First-principles data

* a-Al₂O₃ with a surface OH coverage of 7.2 per nm², MoCl5 adsorbed on a full inhibitor layer of benzotriazole (bound by benzotriazole + OH* → C6H4N3* + H2O; 3.6 per nm²), lateral cell area: 1.11 nm²: r2SCAN+rVV10 (remark: not checked against measurements; includes a rearrangement of the surface; one patch of a glass that a learned potential made; the slab has a lower form) molecular adsorption energy (negative if bound) -0.61 eV
* bare Mo(110), bis(tert-butylimido)bis(dimethylamido)molybdenum adsorbed on a full inhibitor layer of acetic acid (bound by AcOH → C2H3O* + O* + ½ H2; 3.9 per nm²), less one molecule per cell,, 1.54 nm² cell: rev-vdW-DF2//r2SCAN+rVV10 (remark: not checked against measurements) molecular adsorption energy (negative if bound) -1.06 eV
* Si(100) (2×1) reconstructed surface with every dimer atom capped by one H, bis(cyclopentadienyl)dihydridomolybdenum adsorbed, lateral cell area: 1.18 nm²: optB88-vdW//r2SCAN+rVV10 (remark: not checked against measurements) molecular adsorption energy (negative if bound) -0.65 eV
* bare Pt(111), tetrakis(dimethylamido)hafnium adsorbed on a full inhibitor layer of (dimethylamino)trimethylsilane (bound by SiMe3(NMe2) → SiC5H14N* + ½ H2; 1.8 per nm²), less one molecule per cell,, 1.67 nm² cell: optB88-vdW//r2SCAN+rVV10 (remark: not checked against measurements) molecular adsorption energy (negative if bound) -2.91 eV
* a-Si₃N₄ surface bearing 4.3 NH₂ groups and 4.3 NH groups per nm², pyrrole adsorbed, lateral cell area: 1.16 nm²: ωB97M-V//r2SCAN+rVV10 (remark: not checked against measurements; one patch of a glass that a learned potential made; the slab has a lower form) molecular adsorption energy (negative if bound) -0.80 eV
* bare Co(0001) slab, MoO2Cl2 adsorbed on a full inhibitor layer of ethanol (bound by EtOH → C2H5O* + ½ H2; 5.4 per nm²), lateral cell area: 1.47 nm²: optB88-vdW//r2SCAN+rVV10 (remark: not checked against measurements; it binds more strongly between the inhibitors; the adsorbed precursor is ionized, so this holds only at about one per cell) molecular adsorption energy (negative if bound) -0.87 eV
* bare Ta(110) slab, aniline adsorbed, lateral cell area: 1.23 nm²: optB88-vdW//r2SCAN+rVV10 (remark: not checked against measurements) molecular adsorption energy (negative if bound) -2.86 eV
* bare W(110) slab, HfCl4 adsorbed on a full inhibitor layer of CF3COOH (bound by CF3COOH → C2OF3* + O* + ½ H2; 3.4 per nm²), lateral cell area: 1.48 nm²: optB88-vdW//r2SCAN+rVV10 (remark: not checked against measurements) molecular adsorption energy (negative if bound) -1.15 eV
* a-SiO₂ with a surface OH coverage of 4.1 per nm², trimethoxy(phenyl)silane adsorbed, lateral cell area: 1.45 nm²: HSE06-D3(BJ)//r2SCAN+rVV10 (remark: not checked against measurements; one patch of a glass that a learned potential made; the slab has a lower form) molecular adsorption energy (negative if bound) -1.63 eV
* clean TiN(100) surface, tricarbonyl(cycloheptatriene)molybdenum adsorbed on a full inhibitor layer of butylphosphonic acid (bound by BuPO3H2 → PC4H10O3* + ½ H2; 5.6 per nm²), lateral cell area: 1.78 nm²: rev-vdW-DF2//r2SCAN+rVV10 (remark: not checked against measurements) molecular adsorption energy (negative if bound) -0.38 eV
* a-HfO₂ with a surface OH coverage of 6.7 per nm², (cyclopentadienyl)tris(dimethylamido)hafnium adsorbed on a full inhibitor layer of 3-hexyne (bound by hexyne + H* → C6H11*; 2.5 per nm²), lateral cell area: 1.19 nm²: ωB97M-V//r2SCAN+rVV10 (remark: not checked against measurements; one patch of a glass that a learned potential made) molecular adsorption energy (negative if bound) -0.88 eV
* bare TiSi₂ (C54) (001), MoO2Cl2 adsorbed on a full inhibitor layer of (dimethylamino)trimethylsilane (bound by SiMe3(NMe2) → SiC3H9* + C2H6N*; 1.3 per nm²), less one molecule per cell,, lateral cell area: 1.57 nm²: rev-vdW-DF2//r2SCAN+rVV10 (remark: not checked against measurements; its electronic state is in doubt; the slab has a lower form) molecular adsorption energy (negative if bound) -5.08 eV
* a-Ta₂O₅ with a surface OH coverage of 4.7 per nm², HfI4 adsorbed, lateral cell area: 1.27 nm²: rev-vdW-DF2//r2SCAN+rVV10 (remark: not checked against measurements; includes a surface proton's move; one patch of a glass that a learned potential made; the slab has a lower form) molecular adsorption energy (negative if bound) -2.26 eV
* amorphous WO3 with 4.1 OH per nm² (a model of tungsten's native oxide), tricarbonyl(trimethylenemethane)ruthenium adsorbed on a full inhibitor layer of acetic acid (bound by AcOH + OH* → C2H3O2* + H2O; 3.4 per nm²), less one molecule per cell,, 1.46 nm² cell: rev-vdW-DF2//r2SCAN+rVV10 (remark: not checked against measurements; one patch of a glass that a learned potential made) molecular adsorption energy (negative if bound) -0.65 eV
* a-TiO₂ with a surface OH coverage of 4.1 per nm², H2 adsorbed on a full inhibitor layer of ethanol (bound by EtOH + OH* → C2H5O* + H2O; 4.1 per nm²), lateral cell area: 1.46 nm²: r2SCAN+rVV10 (remark: this method missed its lab check on layers' densities and losses; one patch of a glass that a learned potential made) molecular adsorption energy (negative if bound) -0.09 eV
* hydroxylated ZrO₂(1̄11) in the monoclinic phase, with 4.5 bridging OH/nm², bis(ethylcyclopentadienyl)ruthenium adsorbed on a full inhibitor layer of butylphosphonic acid (bound by BuPO3H2 + OH* → PC4H10O3* + H2O; 4.5 per nm²), less one molecule per cell,, lateral cell area: 1.33 nm²: rev-vdW-DF2//r2SCAN+rVV10 (remark: not checked against measurements; the reference layer relaxed to a lower form) molecular adsorption energy (negative if bound) -0.90 eV
* bare Ru(0001), isopropoxodimethylaluminium adsorbed on a full inhibitor layer of butanethiol (bound by BuSH → C4H9S* + ½ H2; 5.7 per nm²), 1.57 nm² cell: optB88-vdW//r2SCAN+rVV10 (remark: not checked against measurements) molecular adsorption energy (negative if bound) -0.58 eV
* bare Cu(111) slab, MoO2Cl2 adsorbed on a full inhibitor layer of acetic acid (bound by AcOH → C2H3O2* + ½ H2; 6.7 per nm²), less one molecule per cell,, lateral cell area: 1.48 nm²: optB88-vdW//r2SCAN+rVV10 (remark: not checked against measurements; it binds more strongly between the inhibitors) molecular adsorption energy (negative if bound) -0.70 eV
* Cu₂O(100) with a bridging OH density of 5.6 nm⁻², as a model of the native oxide on Cu, bis(ethylcyclopentadienyl)ruthenium adsorbed on a full inhibitor layer of butylphosphonic acid (bound by BuPO3H2 + OH* → PC4H10O3* + H2O; 5.6 per nm²), less one molecule per cell,, lateral cell area: 1.43 nm²: rev-vdW-DF2//r2SCAN+rVV10 (remark: not checked against measurements; the reference layer relaxed to a lower form) molecular adsorption energy (negative if bound) -0.63 eV
* amorphous MoO3 with 4.1 OH per nm² (a model of molybdenum's native oxide), tricarbonyl(trimethylenemethane)ruthenium adsorbed on a full inhibitor layer of 3-hexyne (bound by hexyne + H* → C6H11*; 2.7 per nm²), less one molecule per cell,, 1.46 nm² cell: HSE06-D3(BJ)//r2SCAN+rVV10 (remark: not checked against measurements; one patch of a glass that a learned potential made) molecular adsorption energy (negative if bound) -0.82 eV
* bare cubic TaN(100), distorted, bis(2,4-dimethylpentadienyl)ruthenium adsorbed, lateral cell area: 1.54 nm²: rev-vdW-DF2//r2SCAN+rVV10 (remark: not checked against measurements; includes a rearrangement of the surface; its electronic state is in doubt; the adsorbed molecule has a nearly broken bond; the ideal slab's distortion is peculiar to this cell) molecular adsorption energy (negative if bound) -3.59 eV
* bare NiSi(010), in the setting Pnma, whose b is the shortest axis, MoOCl4 adsorbed, 1.13 nm² cell: optB88-vdW//r2SCAN+rVV10 (remark: not checked against measurements; the slab has a lower form) molecular adsorption energy (negative if bound) -3.72 eV